{"formula": "Ta2N", "sg": "P-31m", "case": "Sb migration by the vacancy mechanism, on Ta's site, paired with a vacancy of Ta", "xc": "optB86b-vdW on r²SCAN geometries", "remark": "not checked against measurements; the host rearranges differently round the pair and the lone vacancy", "Eb(solute–vacancy), with Eb > 0 for attraction [eV]": 1.39}
{"formula": "WC", "sg": "#187", "case": "Ir diffusing by the vacancy mechanism, substitutional on the C site, paired with V_C", "xc": "RPBE on r²SCAN geometries", "remark": "not checked against measurements; the host rearranges differently round the pair and the lone vacancy", "Eb(solute–vacancy), with Eb > 0 for attraction [eV]": 1.34}
{"formula": "NiAl", "sg": "Pm-3m", "case": "Re migration by the vacancy mechanism, on Al's site, paired with a vacancy of Al", "xc": "RPBE on r²SCAN geometries", "remark": "not checked against measurements; in the lowest pair an atom of Ni has filled the Al vacancy and left its own site empty", "Eb(solute–vacancy), with Eb > 0 for attraction [eV]": 0.30}
{"formula": "Ru₂Al₃", "sg": "#139", "case": "Ga diffusing by the vacancy mechanism, substitutional on the Al site, paired with V_Al", "xc": "RPBE on r²SCAN geometries", "remark": "not checked against measurements", "Eb(solute–vacancy), with Eb > 0 for attraction [eV]": 0.06}
{"formula": "NiSi₂", "sg": "#225", "case": "Rh diffusing by the vacancy mechanism, substitutional on the Si site, paired with V_Si", "xc": "PBEsol on r²SCAN geometries", "remark": "not checked against measurements; a lower, disordered structure isn't counted; may not be converged with the cell's size", "Eb(solute–vacancy), with Eb > 0 for attraction [eV]": -0.34}
{"formula": "Mo₃Al", "sg": "#223", "case": "Mg diffusing by the vacancy mechanism, substitutional on the Mo site, paired with V_Mo", "xc": "RPBE on r²SCAN geometries", "remark": "not checked against measurements", "Eb(solute–vacancy), with Eb > 0 for attraction [eV]": 1.04}
{"formula": "TiTaN2", "sg": "I41/amd", "case": "Bi migration by the vacancy mechanism, an ordered alloy, on N's site, paired with a vacancy of N", "xc": "RPBE on r²SCAN geometries", "remark": "not checked against measurements", "Eb(solute–vacancy), with Eb > 0 for attraction [eV]": 0.82}
{"formula": "TiSi2", "sg": "Cmcm", "case": "Cd migration by the vacancy mechanism, on Si's site, paired with a vacancy of Si, axes a < c < b", "xc": "RPBE on r²SCAN geometries", "remark": "not checked against measurements", "Eb(solute–vacancy), with Eb > 0 for attraction [eV]": -0.04}